DFT results

r²SCAN gives the (100) surface plane of triclinic magnesium metasilicate (MgSiO3) (space group P-1, #2) an ionization energy of 7.26 eV.